According to r2SCAN+rVV10, stannite Ag2CdSnSe4 (remark: has imaginary modes; may be too low, without LO-TO splitting) has a highest phonon frequency of 242 cm-1.
According to r2SCAN meta-GGA, orthorhombic Ca3AsN (temperature: 300 K) has a cubic forces at classical thermal displacements percent of harmonic of 15, a four phonon percent of heat carrying phonons scattering of 14 and a tunnelling percent of conductivity of 17.
According to r2SCAN and r2SCAN+rVV10, Mg3ZnSe4 (P-43m) (remark: signs depend on the cell's orientation) has an electrons' part of the Pockels coefficient (r41) of -1.00 pm/V.
According to r2SCAN meta-GGA, Ba2CaCu2ZnO6 (P4/mmm) has a rms displacement at 298 K (Zn, c) of 0.097 Å, a rms displacement at 298 K (Zn, perpendicular to c) of 0.120 Å, a rms displacement at 298 K (O, c) of 0.107 Å and a rms displacement at 298 K (O, perpendicular to c) of 0.101 Å.
At the HSE06 + spin-orbit coupling level, CuGaTeS (Cc) shows a undoped Seebeck coefficient with scattering by density of states (900 K) of -856 μV/K.
At the r2SCAN meta-GGA level, SnGe2O6 (C2/c) shows a strongest infrared line of 666 cm-1, a strongest infrared line's intensity of 1071 km/mol, a total infrared intensity of 5998 km/mol and a highest polar longitudinal frequency of 1005 cm-1.
According to HSE06 + spin-orbit coupling, holes in SrB2S4 (R-3) has a Seebeck coefficient at 300 K (doping 1e+18 per cm³) of 690 μV/K, a Seebeck coefficient at 300 K (doping 1e+19 per cm³) of 492 μV/K, a Seebeck coefficient at 300 K (doping 1e+20 per cm³) of 295 μV/K and a Seebeck coefficient at 300 K (doping 1e+21 per cm³) of 116 μV/K.
According to r2SCAN meta-GGA, BaIn2O4 (Pnma) (at 300 K) has a frequency below which heat is carried in 100 nm grains (50%) of 84 cm-1 and a frequency below which heat is carried in 100 nm grains (90%) of 167 cm-1.
According to HSE06 hybrid DFT, SrTe2F10 (C2/c) has an electronic permittivity of 2.52, a refractive index of 1.59, a birefringence of 0.077, a reflectance below the gap of 0.052 and an electronic polarisability of 14.4 Å³ per formula unit.
At the HSE06 hybrid DFT level, La3AlVSe7 (P63) shows an electronic permittivity of 6.99, a refractive index of 2.64, a birefringence of 0.007, a reflectance below the gap of 0.203 and an electronic polarisability of 48.6 Å³ per formula unit.
At the HSE06 + spin-orbit coupling level, holes in kappa-Ga2O3 (Pna21) (remark: The holes are so heavy that they may hop rather than move in bands, which the calculation assumes) shows a Seebeck coefficient at 600 K (doping 1e+18 per cm³) of 806 μV/K, a Seebeck coefficient at 600 K (doping 1e+19 per cm³) of 608 μV/K, a Seebeck coefficient at 600 K (doping 1e+20 per cm³) of 410 μV/K and a Seebeck coefficient at 600 K (doping 1e+21 per cm³) of 213 μV/K.
At the r2SCAN meta-GGA level, Zn2P2S7 (C2) (remark: signs depend on the cell's orientation) shows a second-harmonic coefficient (d16) of -19.7 pm/V, a second-harmonic coefficient (d23) of 15.8 pm/V, a second-harmonic coefficient (d14) of 6.24 pm/V and a second-harmonic coefficient (d22) of -2.13 pm/V.
According to r2SCAN meta-GGA, AgZnAsO4 (I-4) (remark: signs depend on the cell's orientation) has a second-harmonic coefficient (d14) of 2.25 pm/V and a second-harmonic coefficient (d31) of 1.44 pm/V.
At the r2SCAN+U level, CoAs2O4 (P4_2/m) shows a mean phonon frequency (Co) of 215 cm-1, a mean phonon frequency (As) of 226 cm-1 and a mean phonon frequency (O) of 428 cm-1.
At the r2SCAN meta-GGA level, Na5NbO5 (C2/c) shows a highest polar longitudinal frequency of 751 cm-1.
According to r2SCAN meta-GGA, chalcopyrite ZnSiP2 (I-42d) has a band edge's slope at 300 K (valence edge at a fixed lattice) of 0.11 meV/K, a band edge's zero point shift (valence edge at a fixed lattice) of 30 meV and a band edge's shift at 300 K (valence edge at a fixed lattice) of 48 meV.